Simulation summary

Compound  Case  Functional  Remark  Result
a-SiO2 (4.1 OH/nm²)  reaction [C8H11O2Si]* + Mo(CO)6 → [C8H11O2Si]Mo(CO)5* + CO at a full inhibitor layer of trimethoxy(phenyl)silane (bound by SiPh(OMe)3 + H* → SiC8H11O2* + CH4O; 2.1 per nm²), less one molecule per cell,, 1.45 nm² supercell  r²SCAN+rVV10  not checked against measurements; one patch of a glass that a learned potential made; the reference layer relaxed to a lower form; the slab has a lower form  saddle-point energy relative to the isolated reactants 0.91 eV; barrier height measured from the adsorbed state 1.64 eV; adsorbed-product state energy with respect to the isolated reactants 0.41 eV; ΔE_r for non-interacting reactants going to non-interacting products 0.59 eV
a-HfO2 (6.7 OH/nm²)  reaction Ta(NMe2)5 → Ta(NMe2)4* + NMe2* (with one of the surface's OH pulled off it and onto the Ta, so that the unit has no bond to the surface; Ta(NMe2)5 = pentakis(dimethylamido)tantalum), 1.19 nm² supercell  ωB97M-V//r²SCAN+rVV10  r2SCAN+rVV10 missed its lab check on barriers; one patch of a glass that a learned potential made  saddle-point energy relative to the isolated reactants -0.42 eV
bare Ru(0001)  reaction Hf(NMe2)4 → Hf(NMe2)3* + NMe2* (Hf(NMe2)4 = tetrakis(dimethylamido)hafnium) at a full inhibitor layer of acetylacetone (enol) (bound by Hacac → C5H7O2* + ½ H2; 2.5 per nm²), 1.57 nm² cell  optB88-vdW//r²SCAN+rVV10  not checked against measurements; from a constrained structure, not a true saddle; the inhibitors move aside, over an unknown barrier  saddle-point energy relative to the isolated reactants 0.48 eV; barrier height measured from the adsorbed state 1.65 eV; change in transition-state energy due to the inhibitor (inhibited − uninhibited, most favorable site on each) 3.04 eV
clean W(110)  reaction MoCl5 → MoCl4* + Cl* at a full inhibitor layer of p-toluidine (bound by toluidine → C7H8N* + ½ H2; 2.0 per nm²), 1.48 nm² supercell  rev-vdW-DF2//r²SCAN+rVV10  not checked against measurements; the inhibitors move aside, over an unknown barrier  saddle-point energy relative to the isolated reactants 0.32 eV; change in transition-state energy due to the inhibitor (inhibited − uninhibited, most favorable site on each) 6.46 eV; adsorbed-product state energy with respect to the isolated reactants -1.03 eV
NH2/NH-terminated amorphous Si3N4 (4.3 NH2/nm², 4.3 NH/nm²)  reaction Mo(CO)6 → Mo(CO)5* + CO at a full inhibitor layer of butyltrihydroxysilane (bound by Si(nBu)(OH)3 + NH2* → SiC4H11O3* + NH3; 3.4 per nm²), less one molecule per cell,, 1.16 nm² supercell  ωB97M-V//r²SCAN+rVV10  not checked against measurements; from a constrained structure, not a true saddle; its edge-sharing tetrahedra may be unusually reactive; one patch of a glass that a learned potential made; the reference layer relaxed to a lower form; the slab has a lower form  saddle-point energy relative to the isolated reactants 0.59 eV; barrier height measured from the adsorbed state 1.47 eV; change in transition-state energy due to the inhibitor (inhibited − uninhibited, most favorable site on each) 0.02 eV
bare Cu(111)  reaction Ru(EtCp)2 → C14H17Ru* + H* (by C-H scission; Ru(EtCp)2 = bis(ethylcyclopentadienyl)ruthenium) at a full inhibitor layer of acetylacetone (enol) (bound by Hacac → C5H7O2* + ½ H2; 2.7 per nm²), 1.48 nm² cell  optB88-vdW//r²SCAN+rVV10  not checked against measurements; an unconfirmed saddle; the inhibitors move aside, over an unknown barrier  saddle-point energy relative to the isolated reactants 1.13 eV; barrier height measured from the adsorbed state 2.02 eV; change in transition-state energy due to the inhibitor (inhibited − uninhibited, most favorable site on each) 0.95 eV
pristine TiN(100)  reaction RuO4 → RuO3* + O* at a full inhibitor layer of butylphosphonic acid (bound by BuPO3H2 → PC4H10O3* + ½ H2; 5.6 per nm²), less one molecule per cell,, 1.78 nm² supercell  optB88-vdW//r²SCAN+rVV10  not checked against measurements; a surface atom is drawn up, over an unknown barrier; from a constrained structure, not a true saddle; its electronic state is in doubt  saddle-point energy relative to the isolated reactants -2.58 eV; change in transition-state energy due to the inhibitor (inhibited − uninhibited, most favorable site on each) 3.49 eV
a-TiO2 (4.1 OH/nm²)  reaction O-H* + Ru(tmm)(CO)3 → O-Ru(CO)3(tmm·H)* (Ru(tmm)(CO)3 = tricarbonyl(trimethylenemethane)ruthenium) at a full inhibitor layer of acetylacetone (enol) (bound by Hacac + OH* → C5H7O2* + H2O; 2.0 per nm²), less one molecule per cell,, 1.46 nm² supercell  r²SCAN+rVV10  not checked against measurements; one patch of a glass that a learned potential made  saddle-point energy relative to the isolated reactants 0.38 eV; barrier height measured from the adsorbed state 1.16 eV; change in transition-state energy due to the inhibitor (inhibited − uninhibited, most favorable site on each) 0.09 eV; adsorbed-product state energy with respect to the isolated reactants -0.52 eV
amorphous Al2O3 with 7.2 OH per nm²  reaction O-H* + MoOCl4 → O-MoOCl3* + HCl at a full inhibitor layer of ethanol (bound by EtOH + OH* → C2H5O* + H2O; 5.4 per nm²), less one molecule per cell,, 1.11 nm² cell  HSE06-D3(BJ)//r²SCAN+rVV10  not checked against measurements; from a constrained structure, not a true saddle; one patch of a glass that a learned potential made; the slab has a lower form  saddle-point energy relative to the isolated reactants 1.16 eV; barrier height measured from the adsorbed state 1.95 eV; change in transition-state energy due to the inhibitor (inhibited − uninhibited, most favorable site on each) 2.54 eV